When the (100) surface of GaRuSbO6 in P42nm (ending in 3 O over GaRuSb) is calculated with DFT-r2SCAN, the atom-projected moment m of the Ru atoms closest to the surface is 1.05 μB.

When the (102) surface of Sn2Cu2Gd in #129 (Cu termination above Gd) is calculated with DFT-r2SCAN, the atom-projected moment m of the Gd atoms closest to the surface is 7.11 μB.

When the (017) surface of Co4Ni3 in Immm (ending in Co4Ni3 over Co4Ni3) is calculated with DFT-r2SCAN, the atom-projected moment m of the Co atoms closest to the surface is 2.04 μB and the atom-projected moment m of the Ni atoms closest to the surface is 0.81 μB.

We ran DFT-r2SCAN on the (010) surface of Gd3GaO6 in Cmc21 (ending in 2 O over O) and found that its atom-projected moment m of the Gd atoms closest to the surface is 6.81 μB.

When the (100) surface of NpCs3O2Cl4 in #15 (half a plane of Cs termination above Cl) is calculated with r2SCAN+rVV10, the atom-projected moment m of the Np atoms closest to the surface is 1.53 μB.

When the (001) surface of GdTa3O9 in C2/m (ending in Gd over 2 O) is calculated with DFT-r2SCAN, the atom-projected moment m of the Gd atoms closest to the surface is 6.83 μB.

When the (11-20) surface of AuFeF6 in #148 (F termination above F and F) is calculated with r2SCAN+U, the atom-projected moment m of the Au atoms closest to the surface is 0.02 μB and the atom-projected moment m of the Fe atoms closest to the surface is 3.79 μB.

We ran DFT-r2SCAN on the (110) surface of roaldite (Fe4N) (half a plane of Fe termination above Fe2N) and found that its atom-projected moment m of the Fe atoms closest to the surface is 2.76 μB.